DFT-HSE06 run on Ge1 Se2, (110) surface slab, ≈7-Å-thick layer (remark: doubtful: this k-mesh is coarse for a metal) finished: work function Φ = 4.9 eV
WC run on ordered TiSi0.5Ge0.5(100) (C2/m, no. 12), 6.6 Å thin film finished: work function Φ = 3.7 eV
DFT-r2SCAN run on B1 Mo1(110) (I4_1/amd, no. 141), 5.5 Å thin film finished: work function Φ = 4.7 eV
vdW-DF-C09 run on C (R-3m, no. 166), two-dimensional crystal, 2-layer finished: work function Φ = 4.6 eV; vs experiment: C (graphene): work function = 4.5 eV (monolayer, pristine, undoped)